| Formula | System | Method | Remark | Result |
|---|---|---|---|---|
| gaseous Cr(C5H7O3)3 (C5H7O3 has SMILES COC(=O)C=C(C)[O-]) | from the crystal with space group P-1, 2 formula units per primitive cell, hypothetical packing copied from the Al analogue | rev-vdW-DF2 | - | permanent dipole moment 2.42 D; lowest normal-mode frequency (harmonic) 11 cm-1; mean Cr–O bond distance 1.961 Å |
| GaN in the NaCl (B1) structure containing 16.7% beryllium and 16.7% titanium on the metal sites | cell and ions relaxed to zero stress, single Ga$_{32}$Be$_{8}$Ti$_{8}$N$_{48}$ SQS cell | PBEsol | the same calculation in HSE06 missed its lab check | calculated bandgap energy (counting any defect levels) 1.5 eV |
| reaction Ru(acac)2(CO)2(g) + 3/2 HCHO(g) → Ru(s) + 3 C2H2(g) + 15/2 CO(g) + 11/2 H2(g) | acac: acetylacetonate | r2SCAN+rVV10//rev-vdW-DF2 | this method missed its lab check, putting depositions too far uphill | reaction energy from total electronic energies 17.64 eV; Gibbs free energy change at 200 °C for gaseous reactants and products each at 1 bar 6.48 eV; Gibbs free energy change at 300 °C for gaseous reactants and products each at 1 bar 4.53 eV; Gibbs free energy change at 400 °C for gaseous reactants and products each at 1 bar 2.57 eV |
| substitutional F at the O site in a-InGaZnO with In:Ga:Zn = 1:3:2 | oxygen site, original nearest neighbors: Ga 1.85 Å, In 2.09 Å, In 2.09 Å | HSE06 | a learned potential made the glass; not checked against measurements; one site in one model | Fermi level, counted upwards from the conduction band minimum, at which the ion takes two electrons and parts into a neutral O vacancy and a distant ion (charge +1) 0.22 eV |